Computed values

Formula, Space group, System, Functional, Remark, Result, measured
NiAs-type PtSn, P63/mmc, "Ge substituting for Sn, 6.25% Ge", optB88-vdW, -, N(E) within ~0.4 eV of EF 0.368 states/eV per atom, -
lithium orthoniobate, I-43m, "phosphorus atom occupying an oxygen lattice site (next to 3 Li and 3 Nb), 1 in every 16 substituted", DFT-HSE06, -, calculated max. energy gap near EF 1.844 eV; calculated electronic gap between occupied and empty levels 1.402 eV; net magnetic moment of the simulation cell (spin only) 1 μB; maximum spin magnetic moment on a single atom 0.327 μB, -
BiSr4P2, I-42d, -, DFT-HSE06, -, N(E) within ~0.4 eV of EF 0.628 states/eV per atom; shear modulus (VRH average) 10.91 GPa; isotropic Young's modulus in the Voigt–Reuss–Hill (VRH) scheme 29.51 GPa; elastic tensor component C11 60.81 GPa; elastic tensor component C12 23.39 GPa; elastic tensor component C13 12.81 GPa, -
InTlNa2S4, P2/m, "cadmium atom occupying a thallium lattice site, 1 in every 4 substituted", DFT-r2SCAN, -, net magnetic moment of the simulation cell (spin only) 1 μB; maximum spin magnetic moment on a single atom 0.096 μB, -
Rh6Ca2B, Fm-3m, -, DFT-PBEsol, -, E_form -0.30 eV per atom, -
ScSr2O3F, P4/nmm, -, DFT-PBEsol, -, lowest zone-centre optic mode frequency (negative when imaginary) 49.41 cm-1, -
CrSrLiF6, P312, "neutral hydrogen at an interstitial site, 27-site supercell", DFT-HSE06, doubtful, calculated max. energy gap near EF 3.065 eV, -
NiPd2Pt3Co4, P4/mmm, -, DFT-PBEsol, -, calculated bandgap energy 0.00 eV, -
kagome-staircase nickel orthovanadate, -, "copper atom occupying a nickel lattice site (site 2 of 2), 1 in every 6 substituted", PBEsol+DMFT, -, maximum long-time d-shell magnetic moment in the paramagnetic phase 1.826 μB; largest instantaneous d-shell moment m_inst 1.878 μB, -
AlPtV6, Pm-3, -, DFT-PBEsol, -, N(E) within ~0.4 eV of EF 1.206 states/eV per atom, -
AgPt2Te3, P-3m1, "neutral tellurium-on-platinum antisite (next to 2 Ag and 4 Te), 36-site supercell", DFT-HSE06, -, N(E) within ~0.4 eV of EF 0.191 states/eV per atom, -
La2P2SeS, Pnma, -, PBE0, doubtful: it includes the strain energy of another functional's geometry, ΔH_mix relative to LaPS (Pnma) and LaPSe (Pnma) 17.84 meV atom⁻¹, -
lanthanum dititanate, C2/m, "neutral vacancy on the oxygen sublattice (site 1 of 3), 33-site supercell", DD-r2SCANH, doubtful, calculated max. energy gap near EF 3.657 eV, undoped La2Ti2O7 (P21): optical gap = 4.0 eV
Al3Ga3InSb7, Imm2, "neutral gallium interstitial, 28-atom cell, μi = μi(pure element)", r2SCAN+SOC, doubtful: it includes the strain energy of another functional's geometry, E_f 1.97 eV, -
SnGeSSe3, P2_1/m, "sheet, 2-layer-thick film", r2SCAN+D3(BJ), -, calculated bandgap energy 0.50 eV, -
Hf2C, R-3m, "(11-20) surface, 4.9 Å film", MACE-MPA-0 (machine-learned potential), -, surface energy per unit area 2.35 J/m², -
Mg3SiO, Imma, -, vdW-DF2, -, N(E) within ~0.4 eV of EF 0.112 states/eV per atom, -
tungsten monoboride, C2/c, -, SOGGA, -, N(E) within ~0.4 eV of EF 0.378 states/eV per atom, -
Sn2InPd2RhY3(110) slab, Amm2, 7.1 Å thick film, SevenNet-0 (machine-learned potential), -, surface energy per unit area 1.11 J/m², -
Ti4Ru2NiPtBi4, I-4, -, DFT-PBEsol, -, hole effective mass (harmonic mean over directions) 0.664 mₑ; ΔH_mix relative to Ti2RuNiBi2 (I-42d) and Ti2RuPtBi2 (I-42d) -0.420 meV atom⁻¹, -
Pd3PtP, C2/m, -, DFT-r2SCAN, -, N(E) within ~0.4 eV of EF 0.452 states/eV per atom, -
Co3Si, -, "(100) film, ≈8 Å thick, Co → Rh substitution at the outermost Co sites", DFT-HSE06, -, calculated bandgap energy 0.00 eV, -
Pt2Hf3Sc(110) slab, Pmc2_1, 7.9 Å thick film, BLYP, -, N(E) within ~0.2 eV of EF 1.038 states/eV per atom, -
AlAuMgCa(001) slab, C2/m, 7.6 Å thick film, DFT-r2SCAN, -, WF 3.26 eV, -